Computed values

compound & space group & theory & result \\
\hline
monoclinic lanthanum orthotantalate & No. 14 & r2SCAN & electron density-of-states effective mass 1.8 m₀; conduction band effective density of states Nc at 300 K 6.2e+19 cm⁻³; ΔE to next CB 0.93 eV; effective mass of a hole (m*h) 2.8 m₀; hole density-of-states effective mass 4.3 m₀; Nv at 300 K 2.2e+20 cm⁻³ \\
S2ICl & P-1 & r²SCAN+rVV10 & electron density-of-states effective mass 3.8 m₀; conduction band effective density of states Nc at 300 K 1.9e+20 cm⁻³; ΔE to next CB 0.47 eV; effective mass of a hole (m*h) 1.7 m₀; hole density-of-states effective mass 2.9 m₀; Nv at 300 K 1.2e+20 cm⁻³ \\
orthorhombic IrAgLi₂F₈ & No. 65 & r2SCAN & electron density-of-states effective mass 6.1 m₀; conduction band effective density of states Nc at 300 K 3.8e+20 cm⁻³; energy offset of the next same-spin conduction band 0.05 eV; effective mass of a hole (m*h) 13 m₀; hole density-of-states effective mass 10 m₀; Nv at 300 K 8.5e+20 cm⁻³ \\
rhombohedral FrTlS₂O₈ & No. 148 & r2SCAN & electron density-of-states effective mass 1.5 m₀; conduction band effective density of states Nc at 300 K 4.6e+19 cm⁻³; ΔE to next CB 3.60 eV; effective mass of a hole (m*h) 5.8 m₀; hole density-of-states effective mass 12 m₀; Nv at 300 K 1.1e+21 cm⁻³ \\